Calculated properties

AuCsPRb (110) in #40 (12.2 Å film) was studied in DFT (r2SCAN), where its calculated bandgap energy equals 0.00 eV.
Zr6AlO in R-3 was studied in vdW-DF3-opt1, where its calculated bandgap energy equals 0.00 eV.
Within HSE12s, scheelite-type CsO4Tc is found to have a calculated bandgap energy of 5.43 eV.
Within HISS+SOC, a sheet of Pt3Se4Te2 in Cm (2 layers) is found to have a calculated bandgap energy of 0.57 eV.
Within DFT (r2SCAN), the (100) surface of CrRu3 in Imm2 (6.7 Å film) (remark: doubtful) is found to have a calculated bandgap energy of 0.00 eV.
Within B1WC, YLuBi2O8 in C2 is found to have a calculated bandgap energy of 2.19 eV.
Au3TiZn2 (110) in #123 (6.5 Å film) was studied in hybrid DFT (HSE06), where its calculated bandgap energy equals 0.00 eV.
A 2D form of HfS8Zr3 in #10 (1 layer) was studied in HSE06+D3(BJ), where its calculated bandgap energy equals 2.02 eV.
Mo4Rh5Zn (101) in #123 (10.8 Å film) was studied in hybrid DFT (HSE06), where its calculated bandgap energy equals 0.00 eV.
AuK3O2Rb2Te in #115 was studied in hybrid DFT (HSE06), where its calculated bandgap energy equals 2.41 eV.
Within DFT (LDA), FO3SeY (001) in #14 (3.5 Å film) is found to have a calculated bandgap energy of 4.79 eV.
The (100) surface of Nb3MoCN2 in Immm (8.7 Å film) was studied in hybrid DFT (HSE06), where its calculated bandgap energy equals 0.00 eV.
S2SbTe3Y6 (010) in #12 (18.5 Å film) was studied in hybrid DFT (HSE06), where its calculated bandgap energy equals 0.00 eV.
Within DFT (LDA), C6Ti5Zr (010) in #12 (4.6 Å film) is found to have a calculated bandgap energy of 0.00 eV.
The (10-10) surface of La3IrNi2Sn3 in P-62m (6.4 Å film) was studied in r²SCAN+rVV10, where its calculated bandgap energy equals 0.00 eV.
Within DFT (r2SCAN), Ca5Se4Te (001) in #87 (6.0 Å film) is found to have a calculated bandgap energy of 2.80 eV.